Calculated properties

When the gas-phase reaction Si(tBu)(NMe2)3 → Si(NMe2)3 + tBu is calculated with a collision-limit estimate on ωB97M(2)//PBE0-D3(BJ) (remark: not checked against measurements), the log10 of an upper bound on the high-pressure rate constant in s⁻¹ (200 °C) is -16.0, the log10 of an upper bound on the high-pressure rate constant in s⁻¹ (300 °C) is -9.5 and the log10 of an upper bound on the high-pressure rate constant in s⁻¹ (400 °C) is -5.0.

When the gas-phase reaction NFCl2 → NFCl + Cl is calculated with a collision-limit estimate on PBE0-D3(BJ) (remark: not checked against measurements), the log10 of an upper bound on the high-pressure rate constant in s⁻¹ (200 °C) is 1.5, the log10 of an upper bound on the high-pressure rate constant in s⁻¹ (300 °C) is 4.2 and the log10 of an upper bound on the high-pressure rate constant in s⁻¹ (400 °C) is 6.1.

When the gas-phase reaction AlH3(NMe3) → AlH3 + NMe3 is calculated with a collision-limit estimate on PBE0-D3(BJ) (remark: not checked against measurements), the log10 of an upper bound on the high-pressure rate constant in s⁻¹ (200 °C) is 2.8, the log10 of an upper bound on the high-pressure rate constant in s⁻¹ (300 °C) is 5.3 and the log10 of an upper bound on the high-pressure rate constant in s⁻¹ (400 °C) is 7.1.

When the gas-phase reaction Sr(OtBu)2 → Sr(OtBu) + OtBu is calculated with a collision-limit estimate on PBE0-D3(BJ) (remark: not checked against measurements), the log10 of an upper bound on the high-pressure rate constant in s⁻¹ (200 °C) is -22.4, the log10 of an upper bound on the high-pressure rate constant in s⁻¹ (300 °C) is -15.3 and the log10 of an upper bound on the high-pressure rate constant in s⁻¹ (400 °C) is -10.3.